Crystal & Space group & Functional & Enthalpy of formation [eV/atom] & lab value \\
\hline
PbO & Fm-3m & DFT-HSE06 & -0.75 & PbO (red, P4/nmm): formation enthalpy -218.99 kJ/mol (298 K) \\
orthorhombic RbAlCl$_{4}$ & Fddd, orthorhombic & r²SCAN+rVV10 & -2.08 & - \\
hexagonal RbHg(CO$_{3}$)F & P$\bar{6}$, hexagonal & DFT-r2SCAN & -1.61 & - \\
hexagonal Re$_{4}$Tc & P6$_{3}$/mmc, hexagonal & DFT-r2SCAN & 0.04 & - \\
monoclinic NaNO$_{3}$ & Cc, monoclinic & DFT-r2SCAN & -0.97 & NaNO3 (R-3c): formation enthalpy -467.9 kJ/mol (298 K) \\
hexagonal CsY$_{4}$Se$_{5}$ & P$\bar{6}$m2, hexagonal & r²SCAN+rVV10 & -2.04 & - \\
Re2Al & I4/mmm & r²SCAN+rVV10 & -0.29 & - \\
InNb6S8 & P-3 & r²SCAN+rVV10 & -1.25 & - \\
CsCaTaO4 & No. 129 & DFT-r2SCAN & -2.95 & - \\
hexagonal ThHg$_{3}$ & P6$_{3}$/mmc, hexagonal & DFT-PBEsol & -0.35 & - \\
TaSeF3 & No. 36 & r²SCAN+rVV10 & -2.60 & - \\
orthorhombic PdSe$_{2}$ & - & r²SCAN+rVV10 & -0.31 & - \\
cubic Sc$_{2}$Ru$_{6}$C & Fm$\bar{3}$m, cubic & r²SCAN+rVV10 & -0.20 & - \\
hexagonal RbMgHF$_{2}$ & P6$_{3}$/mmc, hexagonal & r²SCAN+rVV10 & -2.51 & - \\
orthorhombic CsSb$_{2}$Br$_{7}$ & Fmm2, orthorhombic & r²SCAN+rVV10 & -0.94 & - \\
orthorhombic ScH$_{2}$ & Pnma, orthorhombic & DFT-r2SCAN & -0.55 & ScH2 (Fm-3m): formation enthalpy -208 kJ/mol \\